First-principles data

glassy AlN, reaction Al-N + H2S → Al-SH + H-N of one molecule with one Al-N bond, at one 1.81 Å bond picked for a low transition state and for a low product, with the attacked Al bonded to 4 N, and the leaving N to 4 Al at angles of 86°, 109° and 126° to the bond, at the transition state; r2SCAN+rVV10 (remark: a learned potential made the glass; other bonds change too; the attacked bond doesn't fully break); Bader charge of the attacked Al 2.42 e; Bader charge of the leaving N -2.22 e; Bader charge of the molecule's S -0.52 e; Bader charge of the transferred H 0.18 e
glassy Zr2Al2O7, reaction Al-O + H2 → Al-H + H-O of one molecule with one Al-O bond, at one 2.08 Å bond picked as typical, with the attacked Al bonded to 5 O, and the leaving O to 2 Al and 2 Zr at angles of 91°, 94° and 109° to the bond, with the molecule beside it, before it reacts; r2SCAN+rVV10 (remark: a learned potential made the glass); Bader charge of the attacked Al 2.47 e; Bader charge of the leaving O -1.44 e; Bader charge of the molecule's attacking H -0.04 e; Bader charge of the transferred H 0.00 e